Simulation summary

Eu2SBr2 in R-3m
functional: r2SCAN+rVV10 shifted to the HSE06 gap
real part of the refractive index at 589 nm with the electric field perpendicular to c: 2.56
refractive index n_c at 589 nm: 2.48

Cd1 Cl2 F2 Tl2 in I4/mmm
functional: r2SCAN shifted to the HSE06 gap
real part of the refractive index at 589 nm with the electric field perpendicular to c: 2.01
refractive index n_c at 589 nm: 2.00

Hf2 N2 O1 in C2/c
functional: r2SCAN shifted to the HSE06 gap
refractive index n_c at 589 nm: 2.55
real part of the refractive index for E ∥ a at 589 nm: 2.67
refractive index n_b at 589 nm: 2.69

C₅H₆F₆O₂ in P1
functional: r2SCAN+rVV10 shifted to the HSE06 gap
n at 589 nm along the indicatrix axis 40° from the crystallographic c axis: 1.45
589 nm refractive index along an indicatrix axis inclined at 45° to b: 1.48
real part of the refractive index for E ∥ a at 589 nm: 1.49

Zr3BrCl7 in P3m1
functional: r2SCAN+rVV10 shifted to the HSE06 gap
real part of the refractive index at 589 nm with the electric field perpendicular to c: 2.59
refractive index n_c at 589 nm: 2.27

Tl2PbThSe4 in P2/m
functional: r2SCAN+rVV10 shifted to the HSE06 gap
n at 589 nm along the indicatrix axis 34° from the crystallographic c axis: 3.40
589 nm refractive index along an indicatrix axis inclined at 51° to a: 3.54
refractive index n_b at 589 nm: 3.69

MnSnVF6 in P-31c
functional: r2SCAN+U shifted to the HSE06 gap
real part of the refractive index at 589 nm with the electric field perpendicular to c: 1.71
refractive index n_c at 589 nm: 1.70

K2 Se2 in P6̄2m
functional: r2SCAN+rVV10 shifted to the HSE06 gap
real part of the refractive index at 589 nm with the electric field perpendicular to c: 1.82
refractive index n_c at 589 nm: 2.31